formula; space group; system; method; remark; result
monoclinic zirconia; P2_1/c, no. 14; complex formed by an O interstitial and Hf replacing Zr (O(i)–Hf(Zr)), charge state -2; r²SCAN; such values missed their lab check; "initial-state shift in O 1s core-electron binding energy (ΔCEBE) from its perfect-crystal value, for a single atom 1.5 Å from the defect center -0.75 eV; initial-state shift in O 1s core-electron binding energy (ΔCEBE) from its perfect-crystal value, for a single atom 1.7 Å from the defect center -1.15 eV; initial-state shift in O 1s core-electron binding energy (ΔCEBE) from its perfect-crystal value, for a single atom 2.0 Å from the defect center -0.29 eV; initial-state shift in O 1s core-electron binding energy (ΔCEBE) from its perfect-crystal value, for a single atom 2.1 Å from the defect center -0.36 eV; initial-state shift in O 1s core-electron binding energy (ΔCEBE) from its perfect-crystal value, for a single atom 2.2 Å from the defect center -0.28 eV; initial-state shift in O 1s core-electron binding energy (ΔCEBE) from its perfect-crystal value, for a single atom 2.9 Å from the defect center -0.50 eV"
monoclinic hafnium oxide; -; complex formed by Zr replacing Hf and Sr replacing Hf (Zr(Hf)–Sr(Hf)), charge state -2; r²SCAN; such values missed their lab check; "initial-state shift in O 1s core-electron binding energy (ΔCEBE) from its perfect-crystal value, for a single atom 0.8 Å from the defect center -0.97 eV; initial-state O 1s core-level binding energy shift relative to pristine bulk for an atom 2.5 Å from the defect center (3rd highest value among 3 inequivalent site types at that distance) -0.95 eV; initial-state O 1s core-level shift (ΔBE) from pristine bulk for one atom in the shell 2.5 Å from the defect center, ranked 2nd of the shell's 3 site classes by decreasing value -0.86 eV; initial-state ΔEB(O 1s), defective minus perfect crystal, for a single atom 2.5 Å from the defect centre (highest signed value of 3 site types there) -0.37 eV; initial-state shift in O 1s core-electron binding energy (ΔCEBE) from its perfect-crystal value, for a single atom 2.9 Å from the defect center -0.30 eV; initial-state shift in O 1s core-electron binding energy (ΔCEBE) from its perfect-crystal value, for a single atom 3.0 Å from the defect center -0.38 eV"
rhombohedral lanthanum aluminate; -; Sb replacing Al (Sb(Al)), charge state 0; r²SCAN; such values missed their lab check; "initial-state chemical shift of the O 1s binding energy with respect to the defect-free host, averaged over 3 atoms located 2.1 Å from the center of the defect 0.36 eV; initial-state chemical shift of the O 1s binding energy with respect to the defect-free host, averaged over 3 atoms located 2.2 Å from the center of the defect -0.34 eV"
α-alumina; -; complex formed by Ga replacing Al and Cl replacing O (Ga(Al)–Cl(O)), charge state +1; r²SCAN; such values missed their lab check; "initial-state O 1s core-level binding energy shift relative to pristine bulk for an atom 2.1 Å from the defect center (3rd highest value among 3 inequivalent site types at that distance) 0.41 eV; initial-state O 1s core-level shift (ΔBE) from pristine bulk for one atom in the shell 2.1 Å from the defect center, ranked 2nd of the shell's 3 site classes by decreasing value 0.50 eV; mean initial-state O 1s core-level shift (ΔBE) from the perfect lattice for 2 atoms in the shell 2.1 Å from the defect center, highest in value of the shell's 3 environments 0.77 eV; initial-state shift in O 1s core-electron binding energy (ΔCEBE) from its perfect-crystal value, for a single atom 2.8 Å from the defect center 0.50 eV; initial-state shift in O 1s core-electron binding energy (ΔCEBE) from its perfect-crystal value, for a single atom 2.9 Å from the defect center 0.83 eV; initial-state chemical shift of the O 1s binding energy with respect to the defect-free host, averaged over 2 atoms located 3.3 Å from the center of the defect 0.45 eV"